| Crystal | Symmetry | Theory | Result |
|---|---|---|---|
| C12H8CuN5S2 | P-1 | r2SCAN+rVV10 | per-atom electron population of the occupied Cu(3d) states 9.7; VBM-referenced center of mass of the occupied Cu 3d partial DOS -0.94 eV; per-atom electron population of the occupied C(2p) states 2.5; VBM-referenced center of mass of the occupied C 2p partial DOS -5.73 eV; per-atom electron population of the occupied N(2p) states 3.4; VBM-referenced center of mass of the occupied N 2p partial DOS -4.79 eV |
| Sn3PdSr | I4mm | DFT-r2SCAN | per-atom electron population of the occupied Pd(4d) states 9.4; occupied Pd 4d band centre relative to E_F -3.60 eV; per-atom electron population of the occupied Sn(5s) states 1.6; occupied Sn 5s band centre relative to E_F -7.27 eV; per-atom electron population of the occupied Sn(5p) states 2.8; occupied Sn 5p band centre relative to E_F -3.01 eV |
| PdNiSe2 | P-1 | DFT-r2SCAN | per-atom electron population of the occupied Ni(3d) states 8.6; occupied Ni 3d band centre relative to E_F -2.40 eV; per-atom electron population of the occupied Pd(4d) states 9.0; occupied Pd 4d band centre relative to E_F -2.83 eV; per-atom electron population of the occupied Se(4p) states 4.4; occupied Se 4p band centre relative to E_F -3.60 eV |
| Ga3InK2I6 | C2/m | r2SCAN+rVV10 | per-atom electron population of the occupied K(3p) states 6.0; VBM-referenced center of mass of the occupied K 3p partial DOS -13.89 eV; per-atom electron population of the occupied In(5s) states 1.9; VBM-referenced center of mass of the occupied In 5s partial DOS -3.06 eV; per-atom electron population of the occupied In(5p) states 1.0; per-atom electron population of the occupied Ga(4s) states 2.0 |
| Zn4Y3Si2 | C2/m | DFT-r2SCAN | per-atom electron population of the occupied Y(4d) states 2.5; occupied Y 4d band centre relative to E_F -2.18 eV; per-atom electron population of the occupied Zn(3d) states 9.9; occupied Zn 3d band centre relative to E_F -7.49 eV; per-atom electron population of the occupied Si(3p) states 3.6; occupied Si 3p band centre relative to E_F -2.66 eV |
| Mo2ScYC3 | Cm | DFT-r2SCAN | per-atom electron population of the occupied Y(4d) states 2.0; per-atom electron population of the occupied Sc(3d) states 1.7; occupied Sc 3d band centre relative to E_F -2.48 eV; per-atom electron population of the occupied Mo(4d) states 5.0; occupied Mo 4d band centre relative to E_F -3.38 eV; per-atom electron population of the occupied C(2p) states 3.2 |
| La4O4Se2S | Amm2 | DFT-r2SCAN | per-atom electron population of the occupied La(5d) states 1.3; VBM-referenced center of mass of the occupied La 5d partial DOS -2.88 eV; per-atom electron population of the occupied La(4f) states 0.2; VBM-referenced center of mass of the occupied La 4f partial DOS -2.09 eV; per-atom electron population of the occupied O(2p) states 4.7; VBM-referenced center of mass of the occupied O 2p partial DOS -2.65 eV |
| PdCaIO6 | P-31c | DFT-r2SCAN | per-atom electron population of the occupied Pd(4d) states 8.1; VBM-referenced center of mass of the occupied Pd 4d partial DOS -3.49 eV; per-atom electron population of the occupied I(5p) states 1.4; VBM-referenced center of mass of the occupied I 5p partial DOS -7.63 eV; per-atom electron population of the occupied O(2p) states 4.9; VBM-referenced center of mass of the occupied O 2p partial DOS -3.92 eV |
| C10H22Cl4N2Pt | P2_1/c | r2SCAN+rVV10 | per-atom electron population of the occupied N(2p) states 3.6; VBM-referenced center of mass of the occupied N 2p partial DOS -8.21 eV; per-atom electron population of the occupied H(1s) states 0.7; VBM-referenced center of mass of the occupied H 1s partial DOS -5.92 eV; per-atom electron population of the occupied Pt(5d) states 8.6; VBM-referenced center of mass of the occupied Pt 5d partial DOS -1.56 eV |
| Pt6NbLi | P4/mmm | DFT-r2SCAN | per-atom electron population of the occupied Nb(4d) states 4.1; occupied Nb 4d band centre relative to E_F -3.81 eV; per-atom electron population of the occupied Pt(5d) states 8.9; occupied Pt 5d band centre relative to E_F -3.59 eV |
| Sc5HfN5 | C2/m | DFT-r2SCAN | per-atom electron population of the occupied Sc(3d) states 1.6; occupied Sc 3d band centre relative to E_F -3.26 eV; per-atom electron population of the occupied Hf(5d) states 2.2; occupied Hf 5d band centre relative to E_F -4.46 eV; per-atom electron population of the occupied N(2p) states 4.2; occupied N 2p band centre relative to E_F -4.38 eV |
| lead nickel tungstate (Pb2NiWO6) | Fm-3m | r2SCAN+U | per-atom electron population of the occupied Pb(6s) states 1.9; VBM-referenced center of mass of the occupied Pb 6s partial DOS -5.66 eV; per-atom electron population of the occupied Pb(6p) states 0.8; VBM-referenced center of mass of the occupied Pb 6p partial DOS -3.35 eV; per-atom electron population of the occupied Ni(3d) states 8.2; VBM-referenced center of mass of the occupied Ni 3d partial DOS -2.33 eV |
| Cu3PdTi2 | C2/c | DFT-r2SCAN | per-atom electron population of the occupied Ti(3d) states 3.0; occupied Ti 3d band centre relative to E_F -1.66 eV; per-atom electron population of the occupied Pd(4d) states 9.3; occupied Pd 4d band centre relative to E_F -3.58 eV; per-atom electron population of the occupied Cu(3d) states 9.7; occupied Cu 3d band centre relative to E_F -3.09 eV |
| PuCoBaO5 | C2/c | r2SCAN+U | per-atom electron population of the occupied Pu(5f) states 4.7; VBM-referenced center of mass of the occupied Pu 5f partial DOS -2.07 eV; per-atom electron population of the occupied O(2p) states 4.8; VBM-referenced center of mass of the occupied O 2p partial DOS -2.75 eV |
| PbAgY | P-62m | DFT-r2SCAN | per-atom electron population of the occupied Y(4d) states 2.0; occupied Y 4d band centre relative to E_F -2.25 eV; per-atom electron population of the occupied Ag(4d) states 9.8; occupied Ag 4d band centre relative to E_F -5.16 eV; per-atom electron population of the occupied Pb(6s) states 1.5; occupied Pb 6s band centre relative to E_F -9.40 eV |
| Pb2Cs3I7 | I4/mmm | r2SCAN+rVV10 | per-atom electron population of the occupied Cs(5p) states 6.0; VBM-referenced center of mass of the occupied Cs 5p partial DOS -8.16 eV; per-atom electron population of the occupied Pb(6s) states 2.0; VBM-referenced center of mass of the occupied Pb 6s partial DOS -7.15 eV; per-atom electron population of the occupied Pb(6p) states 1.7; per-atom electron population of the occupied I(5p) states 5.5 |
| Sn3Pt2PdYLa2 | Amm2 | DFT-r2SCAN | per-atom electron population of the occupied La(5d) states 2.2; occupied La 5d band centre relative to E_F -2.78 eV; per-atom electron population of the occupied La(4f) states 0.2; occupied La 4f band centre relative to E_F -2.20 eV; per-atom electron population of the occupied Y(4d) states 1.9; occupied Y 4d band centre relative to E_F -2.80 eV |
| PuMg2Ca2N4 | C2/m | DFT-r2SCAN | per-atom electron population of the occupied Pu(6d) states 1.8; VBM-referenced center of mass of the occupied Pu 6d partial DOS -3.03 eV; per-atom electron population of the occupied Pu(5f) states 4.9; VBM-referenced center of mass of the occupied Pu 5f partial DOS -1.10 eV; per-atom electron population of the occupied N(2p) states 4.5; VBM-referenced center of mass of the occupied N 2p partial DOS -2.31 eV |
| Al2CuIr2FeTi2 | P-4m2 | DFT-r2SCAN | per-atom electron population of the occupied Cu(3d) states 9.7; occupied Cu 3d band centre relative to E_F -3.64 eV; per-atom electron population of the occupied Al(3p) states 2.6; occupied Al 3p band centre relative to E_F -3.88 eV |
| Y2H2S | P-3m1 | DFT-r2SCAN | per-atom electron population of the occupied Y(4d) states 2.1; occupied Y 4d band centre relative to E_F -3.82 eV; per-atom electron population of the occupied H(1s) states 1.2; occupied H 1s band centre relative to E_F -5.76 eV; per-atom electron population of the occupied S(3p) states 4.7; occupied S 3p band centre relative to E_F -5.29 eV |
| ZrCuZn3 | P21/m | DFT-r2SCAN | per-atom electron population of the occupied Zr(4d) states 3.7; occupied Zr 4d band centre relative to E_F -1.89 eV; per-atom electron population of the occupied Cu(3d) states 9.8; occupied Cu 3d band centre relative to E_F -3.30 eV; per-atom electron population of the occupied Zn(3d) states 9.9; occupied Zn 3d band centre relative to E_F -7.61 eV |
| Pt3HfLa2Ge4 | P-4m2 | DFT-r2SCAN | per-atom electron population of the occupied Pt(5d) states 8.9; occupied Pt 5d band centre relative to E_F -3.85 eV; per-atom electron population of the occupied Ge(4s) states 1.4; occupied Ge 4s band centre relative to E_F -8.95 eV; per-atom electron population of the occupied Ge(4p) states 2.9; occupied Ge 4p band centre relative to E_F -3.34 eV |
| Hf2NiZnN | P4/nmm | DFT-r2SCAN | per-atom electron population of the occupied N(2p) states 4.1; occupied N 2p band centre relative to E_F -5.53 eV |
| Fe2ZrSiC | Cmcm | DFT-r2SCAN | per-atom electron population of the occupied Zr(4d) states 3.0; occupied Zr 4d band centre relative to E_F -3.23 eV; per-atom electron population of the occupied Fe(3d) states 6.8; occupied Fe 3d band centre relative to E_F -2.83 eV; per-atom electron population of the occupied Si(3p) states 3.1; occupied Si 3p band centre relative to E_F -4.05 eV |